Calculations on V2MnBaK2O8 (P-3m1) with LAK yield a largest local spin magnetic moment μ_spin of 4.508 μ_B. With TASK, we obtain for FeMg5S6 (C2/m) a largest local spin magnetic moment μ_spin of 3.622 μ_B. With DFT (r2SCAN), we obtain for VSi4C4Sn (Cm) (in the unit cell of PbSi4C4Sn) a largest local spin magnetic moment μ_spin of 0.991 μ_B. With hybrid DFT (HSE06), we obtain for VPSe (Immm) ((001)-plane biaxial strain: +2.25%) a largest local spin magnetic moment μ_spin of 1.245 μ_B.